Computed values

ωB97M-V//ωB97X-D3(BJ) run on dissociative electron ionisation of an isolated FeF(CO)3 molecule into Fe(CO)3⁺, atomic fluorine and 2 outgoing electrons (remark: not checked against measurements; a ground state's spin is unsure) finished: thermochemical threshold energy at 0 K = 11.30 eV
optB88-vdW//r2SCAN+rVV10 run on OH-terminated amorphous Ta2O5 (4.7 OH nm⁻²), reaction O-H* + HfCpCl3 → O-HfCl3* + CpH (HfCpCl3 = trichloro(cyclopentadienyl)hafnium), in-plane cell area 1.27 nm² (remark: not checked against measurements; one patch of a glass that a learned potential made; other bonds change too; the slab has a lower form) finished: reaction energy (from the separated reactants to the adsorbed products) = -1.35 eV, reaction energy (from the separated reactants to the separated products) = -0.77 eV, desorption energy of the gaseous product = 0.58 eV
one-shot HSE06 on r2SCAN+rVV10 orbitals and geometries run on a free-standing (100) film of 8 cation layers cut from tetragonal (P42/nmc) HfO2, indexed on a 3.6 × 3.6 × 5.2 Å cell, with 1 HF taken up on each face per 37 Å² cell (remark: not checked against measurements; it may have no barrier to the lower form; only metastable) finished: surface energy (mean of both faces, relative to the crystal and free HF at 0 K) = 0.39 J/m2, energy relative to the bulk monoclinic (P21/c) phase and free HF at 0 K = 267.9 meV per cation
r2SCAN with HSE06 band edges run on zircon-type HfSiO4, point defect La_Hf (remark: a further charge may be stable; this method missed its lab check) finished: highest stable charge = 0.00 e, lowest stable charge = -1 e
r2SCAN+rVV10 run on amorphous TiO2 with 4.1 OH per nm², reaction [C4H10O3P]H* + HfCl4 → [C4H10O3P]HfCl3* + HCl at a full inhibitor layer of butylphosphonic acid (bound by BuPO3H2 + OH* → PC4H10O3* + H2O; 3.4 per nm²), less one molecule per cell,, 1.46 nm² cell (remark: an unconfirmed saddle; one patch of a glass that a learned potential made; the reference layer relaxed to a lower form) finished: Bader charge of the reacting H atom at the transition state = 0.47 e, Bader charge of the reacting O atom at the transition state = -1.50 e, Bader charge of the reacting Hf atom at the transition state = 2.60 e, Bader charge of the reacting Cl atom at the transition state = -0.49 e
HSE06-D3(BJ)//r2SCAN+rVV10 run on OH-terminated α-cristobalite SiO2(101), 4.9 single SiOH/nm², reaction O-AlMe(OiPr)* + O → O-Al(OiPr)(CH2)* + OH (hydrogen abstraction by a radical; following O-H* + AlMe2(OiPr) → O-AlMe(OiPr)* + CH4; the grafted Al is bonded to one O and one OH of the surface), in-plane supercell area 1.63 nm² (remark: not checked against measurements; a lower path may exist) finished: activation barrier (from the adsorbed state) = 0.12 eV, transition-state energy (relative to the separated reactants) = 0.08 eV, reverse barrier (from the adsorbed products) = 0.33 eV, overall barrier (largest rise from any state to a later one, desorption included) = 0.18 eV
HSE06 run on beta-Si3N4, (Vac_N–Vac_Si) defect complex, ground-state configuration in each charge state (remark: not checked against measurements) finished: relaxation volume (charge 0) = 6.1 Å³
ωB97X-D3(BJ) run on reactant complex (RC) for the ligand-exchange reaction SiCl(CH3)3 + AlH3 → SiH(CH3)3 + AlH2Cl in the gas phase, total electron spin 0 finished: Al-Cl distance (bond that the reaction forms) = 2.48 Å, Al-Cl Mayer bond order (bond that the reaction forms) = 0.39
r²SCAN run on amorphous InGaZnO_x (In/Ga/Zn molar ratio 1/1/2), O atom (bonded to 1 Ga and 3 Zn at 1.86 to 2.02 Å), defect-free quenched configuration #5 (remark: such values missed their lab check; a learned potential made the glass) finished: quadrupole coupling C_Q of ¹⁷O = 2.97 MHz, field-gradient asymmetry η = 0.86
ωB97X-D3(BJ) run on vapor-phase ligand metathesis of InF3 with Al(CH3)3 giving In(CH3)F2 and Al(CH3)2F finished: reaction entropy at 298 K and 1 bar = 19.4 J/(mol K), zero-point contribution to the reaction enthalpy = 3.9 kJ/mol
RPBE//rev-vdW-DF2 run on formation of C5H5* and SiI3* from cyclo[CH(SiI3)CHCHCHCH]* on IrSi(011) with Si termination (lattice constants b < a < c) finished: activation barrier from the adsorbed reactant = 1.18 eV, energy of the transition state relative to the gas-phase reactant = 0.69 eV
r2SCAN+rVV10 run on single Mo adatom on bare CoSi2(111), ending in a Si-Co-Si trilayer finished: distance to the nearest Co atom (at the easiest hop's saddle) = 2.31 Å, height above the clean surface's outermost atom (at the easiest hop's saddle) = 1.49 Å, Bader charge (at the easiest hop's saddle) = 0.44 e, magnitude of its Hirshfeld spin moment (at the easiest hop's saddle) = 2.75 μB
GGA-PBEsol run on Pt (Fm-3m), isolated 1.11 nm thick (110) slab, number of atomic layers N = 8 finished: density of states at the Fermi level = 2.09 states/(eV atom)
rev-vdW-DF2 run on SiHI2 adsorbed on Si-terminated PtSi(011) (axes b < a < c) precovered with 3.8 CH2CHCH2 per nm², slab cell with a surface area of 1.58 nm² finished: net Bader charge on the adsorbate = -0.16 e, work function change on adsorption = 0.34 eV, highest harmonic wavenumber of the adsorbate = 2141 cm-1
CCSD(T)//ωB97X-D3(BJ) run on the gas-phase dissociation SiHEt2 → SiHEt + C2H5 (remark: not checked against measurements) finished: bond dissociation energy at 0 K = 2.57 eV
RPBE//rev-vdW-DF2 run on reaction Rh(C2H4)2(acac)* → Rh(CH3C(O)CHC(CH2)O)(C2H4)2* + H* on Rh(211), acac: acetylacetonate (remark: this method puts whole depositions too far uphill) finished: reaction energy (each species adsorbed separately) = -0.92 eV
r2SCAN with HSE06 band edges run on YAG (Al5Y3O12), point defect Zr_Y, dopant-favourable growth limit, (Δμ_Zr, Δμ_Y) = (-0.87, -2.3) eV with respect to the elements (remark: not checked against measurements) finished: formation energy with Fermi level at valence band top (charge +1) = -4.21 eV, formation energy with Fermi level at valence band top (charge 0) = 0.76 eV, formation energy with Fermi level at valence band top (charge -1) = 6.91 eV, formation energy with Fermi level in mid gap = -1.09 eV
RPBE//rev-vdW-DF2 run on dissociation step *CH2NH → *CH2 + *NH on the (10-11) facet of Ru finished: activation barrier from the adsorbed reactant = 1.17 eV, energy of the transition state relative to the gas-phase reactant = -0.29 eV
LDA run on layered hexagonal (held flat) Al0.75Sc0.25N with Ga on 16.7% of the cation sites, clamped to the wurtzite phase's (0001) plane at -2% biaxial strain, one quasi-random Al28Sc12Ga8N48 cell (remark: not checked against measurements) finished: lattice constant a = 3.143 Å, lattice constant c = 4.606 Å
r²SCAN run on Zn/Zr co-substituted wurtzite GaN with cation-site fractions of 25% Zn and 25% Zr, cell relaxed to zero stress, single Ga24Zn12Zr12N48 SQS, lowest-energy polarization inversion path found with no imposed uniformity, 48 f.u. (remark: not checked against measurements) finished: switching barrier = 66.5 meV per formula unit
optB88-vdW//rev-vdW-DF2 run on elementary step Mo(C6H6)(CO)* → Mo(C6H6)* + CO* on Mo(110) at an O precoverage of 8.0 nm⁻², slab cell with a surface area of 1.12 nm² (remark: this method puts whole depositions too far uphill; the layer rearranges into a higher form than its reference, and a lower one may exist) finished: reaction energy (each species adsorbed separately) = 0.40 eV
a mean-field microkinetic model on rev-vdW-DF2 (worse than guessing on published processes) run on RhSi growth on the Si-terminated (011) surface of MnP-type RhSi (lattice parameters b < a < c) by thermal ALD with Rh(CH2CHCH2)3 first and SiH3CH3 second, doses: 10 Pa for 2 s then 100 Pa for 10 s, with 5 s purges (remark: this model missed its lab check; growth from the precursor alone may be false; the precursor already loosens a ligand as it lands; the model has no sink for the precursor's carbon, so any that stays limits growth; rests on which adsorbates are assumed to crowd each other; the precursor may go on decomposing, so the real window may end far lower; the film may be impure) finished: lowest temperature of the ALD window (scanned from 50 to 400 °C) = 300 °C
r²SCAN run on Si(100)-(2×1), with one H on each dimer atom, recoil ejection of Si from the surface, kick along the outward normal to the Si atom, which has 4 Si-Si bonds to the surface and lies 2.61 Å below the highest atom, 1.18 nm² cell at 0 K (remark: this method missed its lab check on differences between elements' cohesive energies) finished: frozen-atom removal energy (to take neutral Si far away with every atom frozen) = 9.10 eV
scalar-relativistic r2SCAN run on an isolated pair of neutral Sr and I atoms, lowest electronic state found finished: highest occupied orbital energy (0.8 Å apart) = -3.00 eV, highest occupied orbital energy (0.9 Å apart) = -2.77 eV, highest occupied orbital energy (1 Å apart) = -2.46 eV, highest occupied orbital energy (1.1 Å apart) = -3.12 eV, highest occupied orbital energy (1.2 Å apart) = -3.26 eV, highest occupied orbital energy (1.3 Å apart) = -3.12 eV
rev-vdW-DF2 run on the reaction Sc(MeCp)2* + H* → Sc(MeCp)* + MeCpH* on Al/Sc-terminated Al3Sc(111), MeCpH: 1-methylcyclopentadiene (remark: this method missed its lab check; the surface itself rearranges; only an estimate, as no saddle converged) finished: activation barrier from the separately adsorbed reactants = 1.50 eV
HSE06 run on single Cl-for-O substitution in amorphous-phase InGaZnO4, former O site (originally 3 × In at 2.06/2.21/2.24 Å, 1 × Zn at 2.16 Å) (remark: a learned potential made the glass; not checked against measurements; one site in one model; the ion has left its site, so it's more like an interstitial near a neutral vacancy; includes a lasting rearrangement of the glass) finished: transition level below conduction band (+1/-1) = -0.40 eV
LAK on r2SCAN geometries run on amorphous-phase Ga2O3, O atom (bonded to 4 Ga; to 3 Ga without the defect; 3.77 Å from the defect) at an O vacancy holding one H (charge -1; as H on metal; the missing O was bonded to 4 Ga; nearest metals Ga at 1.2 Å, Ga at 1.5 Å, Ga at 3.2 Å, Ga at 3.4 Å and Ga at 3.4 Å) (remark: such values missed their lab check; a learned potential made the glass; metals trap two of the electrons, and in HSE06 such forms are almost never as stable as charge +1) finished: quadrupole coupling C_Q of ¹⁷O = 2.59 MHz
rev-vdW-DF2 run on cyclo[CH2CHCHCHCHCHCHCH] ring on Al-terminated CuAl2(001) (θ phase) finished: shortest bond from adsorbate C to surface Al = 2.07 Å, longest C-C bond length within the adsorbate = 1.54 Å
B2GP-PLYP-D3(BJ)//ωB97X-D3(BJ) run on SiCl2Br⁻ + F dissociation channel of electron attachment to an isolated SiFCl2Br molecule (remark: not checked against measurements) finished: thermochemical threshold energy at 0 K = 3.54 eV
harmonic transition-state theory on rev-vdW-DF2 run on decomposition of chemisorbed or physisorbed CH3CH(CH3)OH to surface-bound CH3CH(CH3)O and H on N/Ti-terminated TiN(100) (remark: this method missed its lab check on barriers) finished: log10 of the forward rate constant in s⁻¹ (200 °C) = 10.1, log10 of the forward rate constant in s⁻¹ (300 °C) = 10.5, log10 of the forward rate constant in s⁻¹ (400 °C) = 10.9, log10 of the backward rate constant in s⁻¹ (300 °C, per site at unit coverages) = 7.3, log10 of the reaction probability per collision from the gas (300 °C) = -0.1
GGA-PBEsol run on hydrogen-terminated germanium (100)-(2×1) with one hydrogen atom at each end of every dimer, band of the C-H stretch of CH3 bonded to N (the lower in wavenumber of 2 such; 2 modes per cell) at the reacting site after the step Ge-H* + SiMe3(NMe2) → Ge-NMe2* + SiHMe3, 1.3 nm² per periodic cell (remark: the product may have lower forms) finished: mean length of the stretching bonds = 1.114 Å
HSE06 on r2SCAN geometries run on amorphous In-Ga-O with In:Ga = 2:1, In atom (bonded to 5 O; to 6 O without the defect; 3.62 Å from the defect) at an O vacancy (charge 0; the missing O was bonded to 1 In and 2 Ga; nearest metals Ga at 2.0 Å, In at 2.1 Å, Ga at 2.3 Å, In at 2.4 Å and In at 3.2 Å) (remark: such values missed their lab check, which had only other elements; a learned potential made the glass) finished: quadrupole coupling C_Q of ¹¹⁵In = 321 MHz